Simulation summary

With HSE06 on r²SCAN geometries, we obtain for an O atom (bonded to 1 In and 2 Zn; 2.97 Å from the defect) at an O vacancy holding one H (charge -1; as H on metal; the missing O was bonded to 1 In, 1 Ga and 1 Zn; nearest metals In at 1.6 Å, Ga at 1.7 Å, Zn at 2.5 Å, Zn at 2.7 Å and Ga at 3.7 Å) in amorphous InGaZnO4 (remark: such values missed their lab check; a learned potential made the glass; metals trap two of the electrons, and in HSE06 such forms are almost never as stable as charge +1; the sign means little, as η is near 1) a ¹⁷O quadrupolar coupling constant C_Q of 4.87 MHz.